With LAK, we obtain for tetragonal Hf2SnSiO8 (I-4m2) a formation energy of -3.1 eV/atom.